Computed values

Q: What does r2SCAN+rVV10 give for LiIn₂PS₂ in No. 119?
A: The net magnetic moment μ is 0.00 μB/atom.

Q: What does PBE give for zirconium silicon telluride in No. 129?
A: The net magnetic moment μ is 0.00 μB/atom.

Task: estimate the r2SCAN result for trimagnesium phosphate in No. 146.
Answer: net magnetic moment μ 0.00 μB/atom

Q: What does r2SCAN give for Cd₂Re₂O₉ in No. 1?
A: The net magnetic moment μ is 0.00 μB/atom.

Q: What does r2SCAN+rVV10 give for LiVRhGa in F-43m?
A: The net magnetic moment μ is 0.00 μB/atom.

Task: estimate the r2SCAN+D4 result for CuHS in P-3m1.
Answer: net magnetic moment μ 0.00 μB/atom

Task: estimate the r2SCAN+rVV10 result for Zr₃PdN in No. 140.
Answer: net magnetic moment μ 0.00 μB/atom

Task: estimate the HSE06 result for Mg₂Ti₃B₂O₄ in No. 187.
Answer: net magnetic moment μ 0.00 μB/atom